CuNb₂C in R3̄m, rhombohedral was studied in SevenNet-0 (machine-learned potential), where its lowest optical phonon at the zone centre (negative if imaginary) equals 109.2 cm⁻¹.

Na₃TeF in Pm3̄m, cubic (+3.6% [111] uniaxial strain) was studied in r2SCAN+D4, where its lowest optical phonon at the zone centre (negative if imaginary) equals 95.99 cm⁻¹, its mean electronic relative permittivity equals 3.713, its long-wavelength refractive index (mean over directions) equals 1.927 and its birefringence (extraordinary less ordinary index) equals 0.027.

Within LDA, IrRuHfSi₂ in I4̄m2, tetragonal is found to have a lowest optical phonon at the zone centre (negative if imaginary) of 74.55 cm⁻¹.

Cs₂TeBr₄I₂ in C2/m, monoclinic was studied in r2SCAN, where its lowest optical phonon at the zone centre (negative if imaginary) equals 16.04 cm⁻¹, its mean electronic relative permittivity equals 4.081 and its long-wavelength refractive index (mean over directions) equals 2.020.

WAu5 in Cmmm (on the lattice of WIr5) was studied in r2SCAN, where its lowest optical phonon at the zone centre (negative if imaginary) equals 111.7 cm⁻¹.

Within PET-OMat-S (machine-learned potential), Si in Ia-3 (+1.5% biaxial strain in the (110) plane, other dimensions held) is found to have a lowest optical phonon at the zone centre (negative if imaginary) of 165.0 cm⁻¹.

AuCa₂N in R3̄m, rhombohedral was studied in PBEsol, where its lowest optical phonon at the zone centre (negative if imaginary) equals 76.41 cm⁻¹.

Within vdW-DF3-opt2, hexagonal-diamond Ge in P63/mmc (-2% uniaxial strain along [1-100]) is found to have a lowest optical phonon at the zone centre (negative if imaginary) of 31.04 cm⁻¹.